{"compound": "SnPt3S8", "space_group": "P2/m", "method": "r²SCAN+D3(BJ)", "hole mass (harmonic mean over directions) [m_e]": 1.399}
{"compound": "Ca3Y", "space_group": "P4/nmm", "system": "neutral Ca monovacancy (site 1 of 3), supercell size: 32 atoms", "method": "HSE06", "density of states within about 0.4 eV of the Fermi level [states/eV per atom]": 1.002}